Relaxed structures from a DFT study of Mg substituting for Co at the coincidence interface of Si-terminated CoSi2(111) with Ru(0001)

They can include metastable forms and reference structures, such as a clean host or a free molecule. Learned potentials proposed many of the starting structures, and made any amorphous part.

A periodic cell (Co34MgRu52Si70), relaxed in r2SCAN with the first 34 atoms held:
157
Lattice="9.3964 3.255 0 -7.5171 6.51 0 5.6379 -1.085 23.7908" pbc="T T T"
Ru 3.912 2.855 18.976
Ru 2.38 4.944 18.976
Ru 4.955 5.226 18.976
Ru 8.289 0.727 19.127
Ru 1.214 2.445 19.085
Ru 6.659 3.095 19.085
Ru 12.126 3.571 19.127
Ru 7.745 5.472 19.127
Ru 3.374 7.486 19.085
Ru 5.478 0.576 19.239
Ru -0.377 4.727 19.239
Ru 6.146 7.722 19.239
Ru 9.387 3.257 19.702
Si 7.393 1.989 21.032
Si 11.482 2.164 21.032
Si -1.889 5.427 21.043
Si 9.285 5.617 21.032
Si 3.792 1.95 21.06
Si 1.656 5.5 21.06
Si 5.798 5.575 21.06
Co 3.749 4.342 21.362
Co 9.461 1.158 21.522
Co 7.531 4.242 21.522
Co 11.167 4.371 21.522
Co 5.596 1.034 21.928
Co -0.04 4.396 21.928
Co 5.69 7.596 21.928
Si 1.897 3.27 22.482
Si 5.603 3.274 22.482
Si 9.387 3.257 22.494
Si 3.747 6.482 22.482
Si 7.528 0.05 22.628
Si 13.093 3.25 22.628
Si 7.539 6.47 22.628
Si -1.889 5.428 0.114
Si 3.769 2.184 0.161
Si 1.869 5.405 0.162
Si 5.608 5.44 0.161
Si -0.012 2.173 0.357
Si -5.647 5.43 0.358
Si -0.008 8.682 0.357
Co 3.748 4.342 0.944
Co -3.723 4.33 0.958
Co -0.023 4.388 0.96
Co -1.922 7.564 0.959
Co 1.911 1.111 1.065
Co 7.465 4.366 1.065
Co 1.87 7.549 1.065
Si 3.785 6.494 1.75
Si 5.595 3.233 1.751
Si -1.874 3.284 1.79
Si 1.864 3.296 1.75
Si 9.386 3.257 1.795
Si -3.752 6.483 1.788
Si -0.041 6.511 1.79
Si 1.878 1.081 3.34
Si -3.764 4.343 3.283
Si -0.009 4.348 3.282
Si 3.75 4.344 3.26
Si 7.512 4.356 3.34
Si -1.891 7.597 3.282
Si 1.859 7.596 3.34
Co 1.88 3.26 4.029
Co 5.622 3.266 4.029
Co 3.746 6.503 4.028
Co -1.889 3.277 4.078
Co 9.387 3.258 4.07
Co -3.752 6.505 4.076
Co -0.024 6.503 4.079
Si -0.004 2.184 4.795
Si 3.757 2.174 4.814
Si 7.493 2.172 4.794
Si 1.869 5.418 4.815
Si 5.622 5.432 4.815
Si 3.756 8.67 4.794
Si -1.889 5.427 4.872
Si 1.895 3.256 6.311
Si 5.62 3.283 6.312
Si 9.389 3.258 6.336
Si 3.735 6.494 6.311
Si -1.908 3.282 6.356
Si -3.737 6.521 6.355
Si -0.017 6.484 6.356
Co -0.004 2.22 7.075
Co 3.784 2.193 7.121
Co 7.465 2.153 7.075
Co 1.872 5.388 7.122
Co 5.595 5.448 7.122
Co 3.789 8.656 7.075
Co -1.888 5.429 7.212
Si 1.864 1.083 7.78
Si 7.515 4.339 7.779
Si 1.87 7.605 7.779
Si 5.624 1.068 7.965
Si 3.751 4.341 7.988
Si -0.022 4.356 7.963
Si 5.648 7.602 7.963
Si 3.738 2.026 9.335
Si 7.487 2.137 9.297
Si -0.03 2.21 9.297
Si 1.747 5.514 9.335
Si 5.762 5.492 9.335
Si 3.791 8.683 9.297
Si -1.888 5.428 9.488
Co 1.815 1.062 10.023
Co 7.558 4.309 10.022
Co 1.875 7.659 10.021
Co 5.528 1.043 10.435
Co 0.004 4.454 10.435
Co 5.718 7.531 10.435
Mg 3.746 4.34 10.849
Si 9.386 3.257 10.936
Si 3.526 -0.015 10.964
Si 7.634 6.327 10.966
Si 0.091 6.714 10.966
Si 1.455 2.894 11.144
Si 6.146 3.082 11.141
Si 3.641 7.047 11.139
Ru -1.891 5.432 12.229
Ru 1.346 0.943 12.756
Ru 7.89 3.962 12.754
Ru 2.006 8.118 12.754
Ru 4.113 1.198 12.917
Ru 6.733 1.402 12.892
Ru -0.292 3.229 12.893
Ru 0.843 5.594 12.919
Ru 6.287 6.231 12.919
Ru 4.801 8.396 12.891
Ru 2.513 3.433 13.077
Ru 5.153 3.728 13.076
Ru 3.577 5.865 13.075
Ru 2.74 0.249 14.936
Ru 9.386 3.256 14.891
Ru 7.797 5.513 14.936
Ru 0.71 7.26 14.936
Ru 5.494 0.444 14.975
Ru 1.11 2.441 14.972
Ru 6.714 3.004 14.97
Ru -0.497 4.778 14.98
Ru 3.423 7.578 14.969
Ru 6.25 7.803 14.976
Ru 3.925 2.692 15.052
Ru 2.236 5.013 15.054
Ru 5.086 5.316 15.053
Ru 2.414 3.372 16.977
Ru 5.255 3.672 16.977
Ru 3.575 5.985 16.978
Ru 4.073 1.116 17.069
Ru 6.791 1.417 17.086
Ru 9.503 1.726 17.057
Ru -0.308 3.17 17.087
Ru 8 3.921 17.056
Ru 10.652 4.123 17.059
Ru -1.89 5.428 17.137
Ru 0.792 5.675 17.068
Ru 6.378 6.237 17.067
Ru 4.759 8.442 17.087

A periodic cell (Co34MgRu52Si70), relaxed in r2SCAN with the first 34 atoms held:
157
Lattice="9.3964 3.255 0 -7.5171 6.51 0 5.6379 -1.085 23.7908" pbc="T T T"
Ru 3.912 2.855 18.976
Ru 2.38 4.944 18.976
Ru 4.955 5.226 18.976
Ru 8.289 0.727 19.127
Ru 1.214 2.445 19.085
Ru 6.659 3.095 19.085
Ru 12.126 3.571 19.127
Ru 7.745 5.472 19.127
Ru 3.374 7.486 19.085
Ru 5.478 0.576 19.239
Ru -0.377 4.727 19.239
Ru 6.146 7.722 19.239
Ru 9.387 3.257 19.702
Si 7.393 1.989 21.032
Si 11.482 2.164 21.032
Si -1.889 5.427 21.043
Si 9.285 5.617 21.032
Si 3.792 1.95 21.06
Si 1.656 5.5 21.06
Si 5.798 5.575 21.06
Co 3.749 4.342 21.362
Co 9.461 1.158 21.522
Co 7.531 4.242 21.522
Co 11.167 4.371 21.522
Co 5.596 1.034 21.928
Co -0.04 4.396 21.928
Co 5.69 7.596 21.928
Si 1.897 3.27 22.482
Si 5.603 3.274 22.482
Si 9.387 3.257 22.494
Si 3.747 6.482 22.482
Si 7.528 0.05 22.628
Si 13.093 3.25 22.628
Si 7.539 6.47 22.628
Si -1.921 5.434 0.114
Si 3.736 2.194 0.164
Si 1.835 5.41 0.165
Si 5.574 5.443 0.165
Si -0.054 2.185 0.359
Si -5.689 5.443 0.361
Si -0.051 8.688 0.357
Co -3.767 4.337 0.956
Co 3.704 4.348 0.954
Co -0.066 4.397 0.964
Co -1.963 7.571 0.959
Co 1.865 1.126 1.067
Co 7.423 4.372 1.067
Co 1.828 7.559 1.066
Si 5.547 3.243 1.757
Si -1.927 3.291 1.793
Si 1.809 3.306 1.774
Si 9.338 3.267 1.796
Si -3.802 6.492 1.781
Si -0.089 6.523 1.792
Si 3.737 6.502 1.756
Si 1.775 1.111 3.343
Si -3.855 4.36 3.282
Si -0.109 4.371 3.289
Si 3.642 4.357 3.275
Si 7.409 4.378 3.345
Si -1.987 7.62 3.281
Si 1.767 7.617 3.342
Co 5.517 3.286 4.038
Co 3.652 6.518 4.039
Co -1.991 3.295 4.085
Co 1.754 3.282 4.066
Co 9.287 3.285 4.071
Co -3.859 6.528 4.061
Co -0.123 6.532 4.075
Si -0.129 2.198 4.847
Si 3.641 2.198 4.808
Si 7.391 2.196 4.791
Si 1.759 5.448 4.827
Si 5.517 5.452 4.838
Si 3.65 8.694 4.79
Si -1.996 5.454 4.857
Si 5.467 3.322 6.322
Si 9.231 3.282 6.336
Si 3.596 6.521 6.324
Si -3.879 6.553 6.338
Si -2.059 3.316 6.362
Si 1.692 3.281 6.352
Si -0.15 6.521 6.354
Co 3.61 2.229 7.104
Co 7.318 2.192 7.062
Co 1.717 5.429 7.137
Co 3.637 8.694 7.068
Co -0.235 2.206 7.171
Co -2.021 5.462 7.185
Co 5.459 5.483 7.164
Si 1.697 1.104 7.757
Si 1.727 7.624 7.786
Si 5.446 1.112 7.929
Si 7.291 4.33 7.903
Si 3.569 4.381 7.947
Si 5.505 7.677 7.93
Si -0.144 4.396 7.978
Si 7.329 2.06 9.268
Si 3.481 2.177 9.28
Si 5.266 5.658 9.35
Si 3.639 8.727 9.302
Si -0.27 2.267 9.396
Si -2.012 5.502 9.45
Si 1.73 5.5 9.414
Co 1.565 1.116 9.993
Co 1.733 7.719 10.025
Co 5.441 1.097 10.344
Co -0.111 4.486 10.408
Co 3.579 4.525 10.395
Co 5.589 7.674 10.404
Mg 6.592 3.968 10.782
Si 1.569 3.131 10.919
Si 7.494 6.505 10.903
Si 3.307 0.095 10.966
Si 9.272 3.265 11.011
Si -0.039 6.708 10.953
Si 3.524 6.857 10.968
Si 4.336 2.705 11.392
Ru -1.873 5.4 12.267
Ru 1.381 0.932 12.739
Ru -0.257 3.2 12.848
Ru 2.047 8.09 12.76
Ru 6.757 1.448 12.89
Ru 8.018 3.906 12.948
Ru 0.877 5.59 12.879
Ru 6.365 6.189 12.918
Ru 4.792 8.356 12.865
Ru 4.133 1.038 12.968
Ru 2.574 3.451 12.951
Ru 3.629 5.819 13.005
Ru 5.33 3.779 13.082
Ru 1.159 2.449 14.918
Ru 9.454 3.237 14.94
Ru -0.472 4.763 14.928
Ru 0.73 7.249 14.919
Ru 3.46 7.545 14.941
Ru 2.74 0.221 14.952
Ru 5.583 0.448 15.011
Ru 3.955 2.704 15.027
Ru 6.747 2.976 15.004
Ru 2.281 5.002 15.007
Ru 7.835 5.536 14.963
Ru 6.266 7.816 14.976
Ru 5.098 5.333 15.056
Ru 2.429 3.377 16.961
Ru 5.261 3.673 16.978
Ru 0.814 5.665 17.049
Ru 3.579 5.975 16.975
Ru 4.088 1.115 17.056
Ru 6.815 1.411 17.11
Ru 9.53 1.704 17.054
Ru -0.278 3.173 17.081
Ru 8.026 3.919 17.07
Ru 10.683 4.141 17.058
Ru -1.869 5.419 17.132
Ru 6.389 6.245 17.067
Ru 4.768 8.433 17.086

A periodic cell (Co34MgRu52Si70), relaxed in r2SCAN with the first 34 atoms held:
157
Lattice="9.3964 3.255 0 -7.5171 6.51 0 5.6379 -1.085 23.7908" pbc="T T T"
Ru 3.912 2.855 18.976
Ru 2.38 4.944 18.976
Ru 4.955 5.226 18.976
Ru 8.289 0.727 19.127
Ru 1.214 2.445 19.085
Ru 6.659 3.095 19.085
Ru 12.126 3.571 19.127
Ru 7.745 5.472 19.127
Ru 3.374 7.486 19.085
Ru 5.478 0.576 19.239
Ru -0.377 4.727 19.239
Ru 6.146 7.722 19.239
Ru 9.387 3.257 19.702
Si 7.393 1.989 21.032
Si 11.482 2.164 21.032
Si -1.889 5.427 21.043
Si 9.285 5.617 21.032
Si 3.792 1.95 21.06
Si 1.656 5.5 21.06
Si 5.798 5.575 21.06
Co 3.749 4.342 21.362
Co 9.461 1.158 21.522
Co 7.531 4.242 21.522
Co 11.167 4.371 21.522
Co 5.596 1.034 21.928
Co -0.04 4.396 21.928
Co 5.69 7.596 21.928
Si 1.897 3.27 22.482
Si 5.603 3.274 22.482
Si 9.387 3.257 22.494
Si 3.747 6.482 22.482
Si 7.528 0.05 22.628
Si 13.093 3.25 22.628
Si 7.539 6.47 22.628
Si -1.944 5.365 0.107
Si 3.713 2.116 0.166
Si 1.812 5.339 0.158
Si 5.548 5.364 0.161
Si -0.087 2.08 0.361
Si -5.722 5.35 0.36
Si -0.088 8.591 0.352
Co -3.799 4.248 0.945
Co -0.096 4.303 0.946
Co 3.677 4.255 0.948
Co -2.002 7.476 0.962
Co 1.825 1.023 1.07
Co 7.385 4.267 1.066
Co 1.791 7.464 1.067
Si -1.965 3.188 1.745
Si 1.771 3.204 1.742
Si 3.697 6.394 1.735
Si 5.509 3.128 1.767
Si 9.286 3.148 1.804
Si -3.849 6.377 1.773
Si -0.131 6.41 1.786
Si 1.682 0.872 3.347
Si -3.932 4.147 3.265
Si 3.585 4.139 3.266
Si 7.328 4.12 3.34
Si -0.174 4.157 3.268
Si -2.07 7.394 3.284
Si 1.674 7.385 3.345
Co -2.066 3.048 4.014
Co 1.69 3.05 4.023
Co 3.573 6.296 4.011
Co 5.438 3.032 4.051
Co 9.189 3.028 4.091
Co -3.964 6.291 4.052
Co -0.221 6.295 4.074
Si 3.55 1.944 4.792
Si -0.206 1.957 4.771
Si -2.102 5.192 4.806
Si 1.675 5.207 4.782
Si 5.433 5.2 4.777
Si 3.55 8.436 4.816
Si 7.291 1.931 4.856
Si 1.599 2.937 6.311
Si 5.367 2.932 6.334
Si -2.176 2.958 6.295
Si -4.052 6.184 6.328
Si 3.485 6.187 6.302
Si 9.101 2.897 6.366
Si -0.305 6.191 6.353
Co -0.335 1.834 7.051
Co 3.489 1.828 7.083
Co -2.212 5.095 7.102
Co 1.591 5.111 7.07
Co 5.359 5.103 7.066
Co 3.469 8.312 7.118
Co 7.199 1.811 7.182
Si 1.566 0.764 7.76
Si -0.314 3.998 7.795
Si 3.444 3.99 7.824
Si 7.206 3.965 7.891
Si 1.553 7.243 7.929
Si -2.195 7.23 7.955
Si 5.319 7.229 7.951
Si 3.403 1.771 9.329
Si 5.297 4.858 9.252
Si -2.208 5.023 9.338
Si 1.49 5.018 9.282
Si 8.986 5.021 9.284
Si 3.272 8.391 9.33
Si 7.134 1.74 9.476
Co 1.466 0.763 9.986
Co -0.377 3.925 10.063
Co 3.432 3.91 10.136
Co 7.059 3.902 10.273
Co 1.52 7.251 10.318
Co 5.218 0.53 10.375
Mg 5.005 6.953 10.845
Si 5.184 2.673 10.875
Si 1.426 2.806 10.904
Si -0.354 6.028 10.875
Si 9.098 3 10.955
Si 3.169 -0.092 11.067
Si 7.535 5.912 11.102
Si 2.676 5.614 11.255
Ru 1.39 0.974 12.691
Ru -0.195 3.307 12.802
Ru 2.6 3.574 12.819
Ru 7.985 4.043 12.841
Ru -1.841 5.552 12.837
Ru 4.192 1.275 12.86
Ru 6.84 1.5 12.855
Ru 9.634 1.702 12.906
Ru 5.325 3.828 12.882
Ru 0.911 5.853 12.885
Ru 4.838 8.498 13.046
Ru 3.779 6.079 13.125
Ru 6.412 6.325 13.06
Ru 5.568 0.546 14.939
Ru 1.198 2.548 14.873
Ru 3.973 2.824 14.915
Ru 6.73 3.068 14.913
Ru 9.451 3.342 14.915
Ru -0.417 4.82 14.947
Ru 2.785 0.351 14.97
Ru 2.311 5.052 14.986
Ru 7.903 5.589 14.987
Ru 0.763 7.361 14.963
Ru 5.163 5.309 15.068
Ru 3.479 7.657 15.059
Ru 6.292 7.886 15.075
Ru 2.463 3.413 16.939
Ru 4.105 1.196 17.031
Ru 5.266 3.675 16.972
Ru 10.698 4.207 17.035
Ru 0.843 5.7 17.044
Ru 3.609 5.99 16.976
Ru 6.815 1.464 17.08
Ru 9.526 1.794 17.112
Ru -0.238 3.212 17.078
Ru 8.014 3.955 17.064
Ru 6.413 6.264 17.073
Ru 4.787 8.494 17.112
Ru -1.837 5.476 17.151

A slab (Co34MgRu52Si70), relaxed in r2SCAN with the first 34 atoms held:
157
Lattice="9.3964 3.255 0 -7.5171 6.51 0 0 0 34.78" pbc="T T F"
Ru 3.912 2.855 12.574
Ru 2.38 4.944 12.574
Ru 4.955 5.226 12.574
Ru -1.651 2.217 12.725
Ru 1.214 2.445 12.683
Ru 6.659 3.095 12.683
Ru -4.788 6.826 12.725
Ru 0.772 7.237 12.725
Ru 3.374 7.486 12.683
Ru -3.25 4.467 12.837
Ru -0.377 4.727 12.837
Ru -2.039 7.086 12.837
Ru 9.387 3.257 13.3
Si -0.111 2.362 14.631
Si -5.432 5.419 14.631
Si -1.889 5.427 14.641
Si -0.124 8.499 14.631
Si 3.792 1.951 14.658
Si 1.656 5.5 14.658
Si 5.798 5.575 14.658
Co 3.749 4.342 14.96
Co 1.771 1.116 15.12
Co 7.531 4.242 15.12
Co 1.944 7.668 15.12
Co -3.706 4.341 15.526
Co -0.04 4.396 15.526
Co -1.921 7.544 15.526
Si 1.897 3.27 16.08
Si 5.603 3.274 16.08
Si 9.387 3.257 16.092
Si 3.747 6.482 16.08
Si -1.857 3.215 16.226
Si -3.821 6.505 16.226
Si 0.011 6.56 16.226
Ru 1.298 0.908 6.505
Ru -3.039 2.942 6.517
Ru -0.306 3.17 6.52
Ru 2.449 3.412 6.503
Ru 5.206 3.676 6.503
Ru 7.95 3.931 6.504
Ru -4.631 5.183 6.52
Ru -1.886 5.425 6.523
Ru 0.841 5.671 6.517
Ru 3.6 5.933 6.504
Ru -3.463 7.665 6.517
Ru -0.722 7.922 6.518
Ru 2.006 8.181 6.504
Ru -1.592 2.255 8.539
Ru 1.123 2.482 8.517
Ru 3.912 2.736 8.513
Ru 6.674 2.993 8.517
Ru 9.387 3.256 8.533
Ru 2.28 5.003 8.514
Ru 5.059 5.282 8.514
Ru -4.779 6.754 8.539
Ru 0.709 7.266 8.539
Ru 3.455 7.546 8.518
Ru -3.184 4.534 8.562
Ru -0.466 4.75 8.562
Ru -2.012 6.995 8.561
Ru 2.43 3.394 10.542
Ru 5.231 3.674 10.542
Ru 3.588 5.96 10.542
Ru -3.04 2.961 10.634
Ru 0.824 5.664 10.634
Ru -3.447 7.659 10.634
Ru 1.266 0.893 10.66
Ru -0.296 3.167 10.681
Ru 7.978 3.916 10.661
Ru -4.642 5.178 10.681
Ru -1.888 5.428 10.723
Ru -0.728 7.937 10.682
Ru 2.003 8.217 10.66
Si 3.747 4.341 17.511
Si 1.848 1.097 17.564
Si 7.506 4.318 17.564
Si 1.888 7.608 17.564
Si -3.768 4.337 17.754
Si -0.01 4.344 17.754
Si -1.894 7.595 17.754
Co 1.916 3.243 18.365
Co 5.612 3.303 18.366
Co 9.385 3.255 18.353
Co 3.713 6.474 18.366
Co -1.887 3.207 18.473
Co -3.813 6.53 18.473
Co 0.028 6.537 18.473
Si 0.027 2.154 19.173
Si 3.764 2.191 19.207
Si -5.681 5.398 19.174
Si -1.891 5.424 19.213
Si 1.879 5.397 19.206
Si 5.599 5.428 19.206
Si -0.019 8.72 19.174
Si 1.874 3.251 20.705
Si 5.625 3.26 20.705
Si 9.384 3.252 20.686
Si 3.741 6.503 20.705
Si -1.89 3.253 20.761
Si -3.771 6.506 20.761
Si -0.013 6.509 20.761
Co -0.003 2.158 21.466
Co 3.749 2.171 21.501
Co -5.662 5.417 21.466
Co -1.891 5.421 21.501
Co 1.868 5.417 21.501
Co 5.621 5.422 21.502
Co -0.011 8.689 21.467
Si 3.745 4.336 22.246
Si 1.869 1.076 22.255
Si -3.781 4.337 22.256
Si -0.01 4.326 22.256
Si 7.505 4.34 22.256
Si -1.887 7.597 22.256
Si 1.861 7.59 22.256
Si -0.001 2.163 23.759
Si 3.738 2.153 23.804
Si -5.658 5.41 23.759
Si -1.892 5.419 23.796
Si 1.86 5.431 23.805
Si 5.639 5.417 23.804
Si -0.018 8.685 23.759
Co 3.746 4.333 24.537
Co 1.852 1.054 24.567
Co -3.784 4.343 24.562
Co -0.016 4.317 24.562
Co 7.534 4.332 24.569
Co -1.877 7.594 24.563
Co 1.853 7.612 24.568
Si 1.88 3.238 25.315
Si -1.904 3.252 25.327
Si 5.626 3.262 25.315
Si -3.76 6.51 25.326
Si -0.01 6.488 25.327
Si 3.733 6.494 25.315
Si 1.868 9.756 25.351
Si 3.746 4.331 26.84
Si 1.84 1.041 26.85
Si -3.768 4.328 26.851
Si -0.012 4.336 26.852
Si 7.548 4.328 26.851
Si -1.897 7.585 26.852
Si 1.848 7.63 26.854
Co -1.9 3.223 27.619
Co 1.883 3.181 27.602
Co 5.675 3.292 27.602
Co -3.789 6.52 27.618
Co 0.011 6.505 27.619
Co 3.682 6.519 27.602
Si 3.816 2.198 28.224
Si 1.862 5.34 28.225
Si -1.893 5.417 28.248
Si 5.56 5.46 28.225
Si -0.01 2.322 28.337
Si -5.515 5.333 28.335
Si -0.15 8.593 28.336
Mg 1.867 9.757 29.523

A slab (Co34MgRu52Si70), relaxed in r2SCAN with the first 34 atoms held:
157
Lattice="9.3964 3.255 0 -7.5171 6.51 0 0 0 34.78" pbc="T T F"
Ru 3.912 2.855 12.574
Ru 2.38 4.944 12.574
Ru 4.955 5.226 12.574
Ru -1.651 2.217 12.725
Ru 1.214 2.445 12.683
Ru 6.659 3.095 12.683
Ru -4.788 6.826 12.725
Ru 0.772 7.237 12.725
Ru 3.374 7.486 12.683
Ru -3.25 4.467 12.837
Ru -0.377 4.727 12.837
Ru -2.039 7.086 12.837
Ru 9.387 3.257 13.3
Si -0.111 2.362 14.631
Si -5.432 5.419 14.631
Si -1.889 5.427 14.641
Si -0.124 8.499 14.631
Si 3.792 1.951 14.658
Si 1.656 5.5 14.658
Si 5.798 5.575 14.658
Co 3.749 4.342 14.96
Co 1.771 1.116 15.12
Co 7.531 4.242 15.12
Co 1.944 7.668 15.12
Co -3.706 4.341 15.526
Co -0.04 4.396 15.526
Co -1.921 7.544 15.526
Si 1.897 3.27 16.08
Si 5.603 3.274 16.08
Si 9.387 3.257 16.092
Si 3.747 6.482 16.08
Si -1.857 3.215 16.226
Si -3.821 6.505 16.226
Si 0.011 6.56 16.226
Mg 3.756 4.333 4.402
Ru 1.308 0.909 6.503
Ru -3.059 2.927 6.507
Ru -0.304 3.174 6.519
Ru 2.394 3.38 6.498
Ru 5.265 3.646 6.497
Ru 7.941 3.942 6.502
Ru -4.631 5.182 6.52
Ru -1.889 5.425 6.521
Ru 0.862 5.656 6.508
Ru 3.592 5.996 6.497
Ru -3.462 7.691 6.507
Ru -0.726 7.924 6.518
Ru 2.003 8.169 6.502
Ru -1.593 2.258 8.54
Ru 1.11 2.472 8.53
Ru 3.912 2.737 8.514
Ru 6.689 2.989 8.53
Ru 9.387 3.255 8.526
Ru 2.28 5.001 8.515
Ru 5.057 5.281 8.514
Ru -4.777 6.753 8.54
Ru 0.707 7.263 8.539
Ru 3.452 7.561 8.53
Ru -3.18 4.535 8.56
Ru -0.471 4.752 8.56
Ru -2.012 6.989 8.559
Ru 2.431 3.393 10.539
Ru 5.23 3.675 10.539
Ru 3.587 5.959 10.539
Ru -3.041 2.961 10.632
Ru 0.824 5.663 10.632
Ru -3.448 7.66 10.631
Ru 1.265 0.891 10.662
Ru -0.299 3.169 10.682
Ru 7.98 3.916 10.663
Ru -4.64 5.18 10.682
Ru -1.889 5.428 10.725
Ru -0.728 7.934 10.682
Ru 2.001 8.219 10.662
Si 3.749 4.345 17.513
Si 1.848 1.101 17.562
Si 7.508 4.321 17.563
Si 1.89 7.613 17.562
Si -3.767 4.342 17.753
Si -0.008 4.349 17.753
Si -1.893 7.601 17.753
Co 1.917 3.247 18.367
Co 5.614 3.307 18.368
Co 9.386 3.26 18.355
Co 3.714 6.48 18.368
Co -1.885 3.212 18.472
Co -3.812 6.535 18.472
Co 0.03 6.543 18.473
Si 0.028 2.16 19.178
Si 3.766 2.196 19.207
Si -5.679 5.405 19.179
Si -1.889 5.43 19.209
Si 1.88 5.402 19.206
Si 5.601 5.434 19.208
Si -0.016 8.724 19.179
Si 1.876 3.261 20.707
Si 5.627 3.268 20.707
Si 9.387 3.262 20.686
Si 3.745 6.513 20.707
Si -1.887 3.26 20.76
Si -3.77 6.517 20.759
Si -0.008 6.519 20.759
Co 0 2.168 21.472
Co 3.75 2.182 21.503
Co -5.66 5.427 21.472
Co -1.889 5.432 21.494
Co 1.874 5.428 21.502
Co 5.623 5.43 21.503
Co -0.008 8.699 21.473
Si -3.776 4.347 22.249
Si -0.007 4.339 22.249
Si 1.871 1.086 22.254
Si 3.748 4.346 22.252
Si 7.51 4.349 22.256
Si -1.886 7.607 22.25
Si 1.865 7.601 22.255
Si 0.002 2.18 23.768
Si 3.738 2.168 23.805
Si -5.649 5.42 23.768
Si -1.888 5.432 23.791
Si 1.868 5.445 23.805
Si 5.642 5.425 23.806
Si -0.018 8.694 23.767
Co 3.75 4.345 24.548
Co 1.856 1.067 24.569
Co -3.774 4.349 24.551
Co -0.01 4.339 24.551
Co 7.537 4.344 24.572
Co -1.882 7.605 24.552
Co 1.858 7.624 24.57
Si -1.896 3.27 25.327
Si 1.88 3.255 25.32
Si 5.628 3.27 25.321
Si 9.389 3.259 25.337
Si -3.754 6.516 25.326
Si -0.013 6.503 25.328
Si 3.742 6.508 25.321
Si -3.757 4.339 26.843
Si -0.008 4.358 26.843
Si -1.9 7.596 26.844
Si 1.84 1.055 26.852
Si 3.75 4.345 26.851
Si 7.554 4.34 26.854
Si 1.853 7.649 26.856
Co -1.89 3.232 27.623
Co 1.886 3.193 27.613
Co 5.681 3.308 27.615
Co -3.794 6.532 27.622
Co 0.017 6.528 27.623
Co 3.684 6.534 27.613
Si 1.86 5.354 28.25
Si 3.822 2.206 28.251
Si -0.005 2.301 28.274
Si -5.543 5.364 28.272
Si -1.89 5.431 28.262
Si 5.567 5.479 28.252
Si -0.119 8.624 28.276
